DFT results

Task: estimate the MACE-MPA-0 (machine-learned potential) result for Pd₂Ba₃Ge₄ (110) in C2/m, monoclinic (d_slab = 7.9 Å).
Answer: E_surf 0.62 J/m^2

Q: What does HSE06 give for ordered PbS₀.₂Se₀.₈ (100) in I4/m, tetragonal (d_slab = 9.6 Å) (remark: doubtful: it includes the strain energy of another functional's geometry)?
A: The E_surf is 0.24 J/m^2.

Task: estimate the mBEEF result for the (10-10) surface of CsKNa2Te2 in P-3m1 (13.9 Å film) (remark: doubtful: it includes the strain energy of another functional's geometry).
Answer: E_surf 0.52 J/m^2

Q: What does PBEsol give for ZnTiZr₄ (101) in P4/mmm, tetragonal (d_slab = 12.0 Å)?
A: The E_surf is 1.97 J/m^2.

Task: estimate the rev-vdW-DF2 result for HfMg₂O₄ (100) in C2/m, monoclinic (d_slab = 10.6 Å) (remark: doubtful: it includes the strain energy of another functional's geometry).
Answer: E_surf 0.85 J/m^2

Q: What does r²SCAN give for Al₂Ca₃Ge₄ (010) in C2/m, monoclinic (d_slab = 4.1 Å)?
A: The E_surf is 0.99 J/m^2.

Task: estimate the MACE-MPA-0 (machine-learned potential) result for the (100) surface of Co2AgCu in I4/mmm (7.1 Å film).
Answer: E_surf 1.22 J/m^2

Q: What does GAM give for SnZnCu₂SeTe₃ (010) in Cm, monoclinic (d_slab = 4.2 Å) (remark: doubtful: it includes the strain energy of another functional's geometry)?
A: The E_surf is 0.22 J/m^2.

Q: What does r²SCAN give for AlFeRuTi (110) in F4̄3m, cubic (d_slab = 6.3 Å) (remark: doubtful)?
A: The E_surf is 2.30 J/m^2.

Q: What does AM05 give for ZrHfCN (112̄0) in P3m1, trigonal (d_slab = 4.8 Å) (remark: doubtful: it includes the strain energy of another functional's geometry)?
A: The E_surf is 3.12 J/m^2.

Q: What does PBEsol give for AlPd₈Fe₂ (001) in C2/m, monoclinic (d_slab = 17.4 Å)?
A: The E_surf is 2.07 J/m^2.

Q: What does WC give for the (0001) surface of EuOF in R-3m (6.4 Å film) (remark: doubtful: it includes the strain energy of another functional's geometry)?
A: The E_surf is 1.02 J/m^2.